Q: What does TM give for SnMn7 (Fm-3m)?
A: The electronic density of states near the Fermi level (within about 0.2 eV) is 0.983 states/eV per atom, the spin polarization near EF is -54.03 % and the largest local spin magnetic moment μ_spin is 3.708 Bohr magnetons.

Task: estimate the SG4 result for W2NbTa (Pmmm).
Answer: electronic density of states near the Fermi level (within about 0.2 eV) 0.710 states/eV per atom and average band velocity magnitude at EF 6.644 10⁵ m/s

Task: estimate the DFT-LDA result for TiNbGe2Si2 (C2).
Answer: electronic density of states near the Fermi level (within about 0.2 eV) 0.301 states/eV per atom

Task: estimate the mBEEF result for MoCu3 (Pmmm).
Answer: electronic density of states near the Fermi level (within about 0.2 eV) 0.551 states/eV per atom and average band velocity magnitude at EF 4.142 10⁵ m/s

Q: What does GGA-PBEsol give for NiZr4Si4 (C2/m)?
A: The electronic density of states near the Fermi level (within about 0.2 eV) is 0.548 states/eV per atom.

Task: estimate the r²SCAN result for NiMo3Zr2 (R-3m).
Answer: electronic density of states near the Fermi level (within about 0.2 eV) 1.002 states/eV per atom

Task: estimate the mBEEF result for Co3CrV4 (P4/mmm).
Answer: electronic density of states near the Fermi level (within about 0.2 eV) 0.611 states/eV per atom, spin polarization near EF 62.40 % and largest local spin magnetic moment μ_spin 1.418 Bohr magnetons

Task: estimate the GGA-PBEsol result for TaRu4Au (F-43m) (on the lattice of TaFe4Au).
Answer: electronic density of states near the Fermi level (within about 0.2 eV) 1.001 states/eV per atom, isotropic shear modulus μ (Hill approximation) 162.9 GPa, aggregate Young's modulus Y (VRH) 448.1 GPa, C11 794.9 GPa, C12 499.1 GPa and C44 173.8 GPa